Task: estimate the r2SCAN+rVV10 result for polar orthorhombic (Pca21) Hf0.5Zr0.5O2 with Sc on 12.5% of the cation sites and Nb on 12.5% of the cation sites (stress-free, one quasi-random Hf12Zr12Sc4Nb4O64 cell).
Answer: volume per cation site 33.05 Å3 and average polar anion displacement relative to the fluorite structure 0.287 Å

Task: estimate the r2SCAN+rVV10 result for Be-doped Pbcn Hf0.5Zr0.5O2 (3.12 cat.% Be) with compensating O vacancies on 1.56% of O sites (fully relaxed, single Zr16Hf15BeO63 SQS).
Answer: volume per cation site 36.33 Å3

Task: estimate the r2SCAN+rVV10 result for polar orthorhombic ZrO2 (space group 29) with cation-site Yb at 12.5% and compensating O vacancies on 3.12% of the O sublattice (unstressed, one Zr28Yb4O62 SQS, uniform polarization inversion, polar → tetragonal → reversed polar) (remark: 4f levels left out).
Answer: VTS per cation 34.27 Å3 and calculated electronic band gap (at the transition state) 4.14 eV

Q: What does r2SCAN+rVV10 give for tetragonal (P42/nmc) Hf0.5Zr0.5O2 with Sr on 3.12% of the cation sites and compensating vacancies on 1.56% of the O sites (clamped to the polar phase's (001) plane at -1% biaxial strain, in its own lowest orientation, one quasi-random Zr16Hf15SrO63 cell)?
A: The volume per cation site is 33.22 Å3 and the σin-plane, mean (+ tensile, − compressive) is -3.5 GPa.

Task: estimate the r2SCAN+rVV10 result for GaN, layered hexagonal, buckling suppressed by constraint, In dopant on 41.7% of cation sites (fully relaxed, single Ga28In20N48 SQS).
Answer: volume per cation site 25.31 Å3 and c-to-a ratio 1.390

Q: What does r2SCAN+rVV10 give for HfO2 in the tetragonal P42/nmc phase with 12.5% tellurium substitution on the cation sublattice (fully relaxed, single Hf28Te4O64 SQS) (remark: the tetragonal cell is distorted, and is tetragonal only on average)?
A: The volume per cation site is 34.44 Å3.

Task: estimate the r2SCAN+rVV10 result for La-doped wurtzite GaN with La on 16.7% of cation sites (unstressed, one Ga40La8N48 SQS, +P to −P along the lowest unconstrained path located, 48 f.u. switched).
Answer: VTS per cation 26.00 Å3, c/a (TS) 1.648 and calculated electronic band gap (at the transition state) 1.58 eV

Q: What does r2SCAN+rVV10 give for aluminum-doped zinc blende Ga0.75Sc0.25N, 25 at.% on the cation sublattice (fully relaxed, single Ga24Sc12Al12N48 SQS)?
A: The volume per cation site is 23.57 Å3.

Q: What does r2SCAN+rVV10 give for polar orthorhombic (Pca21) HfO2 with La on 12.5% of the cation sites, Ce on 6.25% of the cation sites and compensating vacancies on 3.12% of the O sites (stress-free, one quasi-random Hf26La4Ce2O62 cell) (remark: the polar phase is strongly distorted)?
A: The volume per cation site is 34.95 Å3 and the average polar anion displacement relative to the fluorite structure is 0.185 Å.

Task: estimate the r2SCAN+rVV10 result for the non-polar Pbcn phase of HfO2 (pinned to the (001) surface mesh of the polar phase at -1% biaxial strain, own lowest-energy film orientation).
Answer: volume per cation site 36.47 Å3 and σin-plane, mean (+ tensile, − compressive) 1.2 GPa

Task: estimate the r2SCAN+rVV10 result for GaN, layered hexagonal, buckling suppressed by constraint, Lu dopant on 16.7% of cation sites (fully relaxed, single Ga40Lu8N48 SQS).
Answer: volume per cation site 23.50 Å3 and c-to-a ratio 1.375

Q: What does r2SCAN+rVV10 give for tetragonal (P42/nmc) ZrO2 with Y on 12.5% of the cation sites and compensating vacancies on 3.12% of the O sites, with the dopants filling adjacent cation planes in turn, normal to the polar phase's a axis (Zr28Y4O62 supercell, cell shape and volume relaxed to zero stress)?
A: The volume per cation site is 33.99 Å3.

Task: estimate the r2SCAN+rVV10 result for rock salt Al0.83Sc0.17N with La on 4.17% of the cation sites (stress-free, one quasi-random Al38Sc8La2N48 cell).
Answer: volume per cation site 18.66 Å3

Q: What does r2SCAN+rVV10 give for ZrO2, tetragonal, S.G. P42/nmc, cation sites 9.38% Al and 9.38% V (fully relaxed, single Zr26Al3V3O64 SQS) (remark: the tetragonal cell is distorted, and is tetragonal only on average)?
A: The volume per cation site is 33.13 Å3.

Task: estimate the r2SCAN+rVV10 result for ZrO2, antipolar o-phase (Pbca), Ge on 3.12% of cation sites, 1.56% of O sites vacant and uncompensated (fully relaxed, single Zr31GeO63 SQS).
Answer: volume per cation site 33.75 Å3

Task: estimate the r2SCAN+rVV10 result for polar orthorhombic Hf0.5Zr0.5O2 (space group 29) with cation-site Al at 6.25% and compensating O vacancies on 1.56% of the O sublattice (epitaxial constraint: polar phase (111), biaxial strain -1%, orientation of lowest energy for this phase, 1 SQS, Hf15Zr15Al2O63).
Answer: volume per cation site 32.89 Å3 and σin-plane, mean (+ tensile, − compressive) -3.4 GPa

Q: What does r2SCAN+rVV10 give for the polar o-phase of Hf0.5Zr0.5O2 (Pca2₁) ((111) film, equibiaxial strain -1%, one SQS realization, cell contents Hf16Zr16O64)?
A: The volume per cation site is 33.11 Å3, the average polar anion displacement relative to the fluorite structure is 0.294 Å and the σin-plane, mean (+ tensile, − compressive) is -4.1 GPa.

Q: What does r2SCAN+rVV10 give for Al0.75Sc0.25N, layered hexagonal, buckling suppressed by constraint, B dopant on 8.33% of cation sites (in-plane cell vectors of the wurtzite phase's (0001) plane scaled by +2% biaxial strain, one special quasi-random Al32Sc12B4N48 cell)?
A: The volume per cation site is 20.61 Å3, the c-to-a ratio is 1.361 and the σin-plane, mean (+ tensile, − compressive) is -4.6 GPa.

Task: estimate the r2SCAN+rVV10 result for the polar Pca2₁ phase of ZrO2 with 6.25 cat.% Sc and 6.25 cat.% Ta (unstressed, one Zr28Sc2Ta2O64 SQS, +P to −P along the lowest unconstrained path located, 32 f.u. switched).
Answer: VTS per cation 33.72 Å3 and calculated electronic band gap (at the transition state) 4.36 eV

Q: What does r2SCAN+rVV10 give for polar orthorhombic (Pca21) ZrO2 with Sr on 3.12% of the cation sites and compensating vacancies on 1.56% of the O sites (clamped to the polar phase's (111) plane at +2% biaxial strain, in its own lowest orientation, one quasi-random Zr31SrO63 cell)?
A: The volume per cation site is 34.91 Å3 and the σin-plane, mean (+ tensile, − compressive) is 5.8 GPa.

Task: estimate the r2SCAN+rVV10 result for polar orthorhombic HfO2 (space group 29) with cation-site Al at 6.25% and compensating O vacancies on 1.56% of the O sublattice ((111) film biaxially strained by +2%, one Hf30Al2O63 SQS, P reversal in 32 f.u., lowest path found, path unconstrained).
Answer: VTS per cation 33.58 Å3 and calculated electronic band gap (at the transition state) 4.38 eV

Q: What does r2SCAN+rVV10 give for (Zn, V)-codoped w-AlN with Zn on 8.33% and V on 4.17% of cation sites (zero pressure, single Al42Zn4V2N48 SQS realization, uniform (no nucleation or domain walls) switching through the layered hexagonal structure)?
A: The VTS per cation is 19.87 Å3, the c/a (TS) is 1.298 and the calculated electronic band gap (at the transition state) is 0.62 eV.

Q: What does r2SCAN+rVV10 give for wurtzite GaN with In on 8.33% of the cation sites ((0001) film at -3% biaxial strain, one quasi-random Ga44In4N48 cell)?
A: The volume per cation site is 22.20 Å3, the c-to-a ratio is 1.704, the ū (cell-averaged internal parameter) is 0.3686 and the σin-plane, mean (+ tensile, − compressive) is -14.3 GPa.

Task: estimate the r2SCAN+rVV10 result for Yb-doped rocksalt GaN with 16.7% of the cation sites substituted (fully relaxed, single Ga40Yb8N48 SQS).
Answer: volume per cation site 20.34 Å3